orthorhombic Cd1 Cs2 Te2 (Ibam, no. 72), T = 300 K by r²SCAN+rVV10 -> cubic force at classical thermal amplitudes (% of harmonic) 29, four-phonon scattering as a percentage of all scattering of heat-carrying phonons 11, percent of lattice heat conduction due to interband phonon tunneling 13
CaPtO3 (Cmcm), at 300 K by r2SCAN meta-GGA -> cubic force at classical thermal amplitudes (% of harmonic) 14, four-phonon scattering as a percentage of all scattering of heat-carrying phonons 5, percent of lattice heat conduction due to interband phonon tunneling 1
strontium feldspar (SrAl2Si2O8), T = 300 K by r2SCAN meta-GGA -> cubic force at classical thermal amplitudes (% of harmonic) 13, four-phonon scattering as a percentage of all scattering of heat-carrying phonons 15, percent of lattice heat conduction due to interband phonon tunneling 45
monoclinic Na5 Pa1 S5 (C2/m, no. 12), T = 600 K by r2SCAN meta-GGA -> cubic force at classical thermal amplitudes (% of harmonic) 30, four-phonon scattering as a percentage of all scattering of heat-carrying phonons 18, percent of lattice heat conduction due to interband phonon tunneling 19
monoclinic Ba1 Mn2 O9 P2 (C2, no. 5), T = 600 K by r²SCAN+U -> cubic force at classical thermal amplitudes (% of harmonic) 19, four-phonon scattering as a percentage of all scattering of heat-carrying phonons 25, percent of lattice heat conduction due to interband phonon tunneling 31
calcite-type ScBO3, T = 600 K by r2SCAN meta-GGA -> cubic force at classical thermal amplitudes (% of harmonic) 19, four-phonon scattering as a percentage of all scattering of heat-carrying phonons 10, percent of lattice heat conduction due to interband phonon tunneling 7
cubic Be3 Ge3 Mn4 O12 S1 (P-43n, no. 218), T = 600 K by r²SCAN+U -> cubic force at classical thermal amplitudes (% of harmonic) 23, four-phonon scattering as a percentage of all scattering of heat-carrying phonons 11, percent of lattice heat conduction due to interband phonon tunneling 12
rhombohedral Hf1 O3 Sr1 (R-3, no. 148), T = 600 K by r2SCAN meta-GGA -> cubic force at classical thermal amplitudes (% of harmonic) 20, four-phonon scattering as a percentage of all scattering of heat-carrying phonons 8, percent of lattice heat conduction due to interband phonon tunneling 11
monoclinic As1 Cu1 Fe1 O6 (C2/c, no. 15), T = 300 K by r²SCAN+U -> cubic force at classical thermal amplitudes (% of harmonic) 13, four-phonon scattering as a percentage of all scattering of heat-carrying phonons 8, percent of lattice heat conduction due to interband phonon tunneling 3
okayamalite (Ca2SiB2O7), T = 300 K by r2SCAN meta-GGA -> cubic force at classical thermal amplitudes (% of harmonic) 12, four-phonon scattering as a percentage of all scattering of heat-carrying phonons 4, percent of lattice heat conduction due to interband phonon tunneling 7
orthorhombic Cs2 Mn3 S4 (Ibam, no. 72), T = 300 K by r²SCAN+rVV10 -> cubic force at classical thermal amplitudes (% of harmonic) 22, four-phonon scattering as a percentage of all scattering of heat-carrying phonons 9, percent of lattice heat conduction due to interband phonon tunneling 7
orthorhombic Ga1 N1 O1 Sn1 (Pca21, no. 29), T = 300 K by r²SCAN+rVV10 -> cubic force at classical thermal amplitudes (% of harmonic) 16, four-phonon scattering as a percentage of all scattering of heat-carrying phonons 3, percent of lattice heat conduction due to interband phonon tunneling 0.00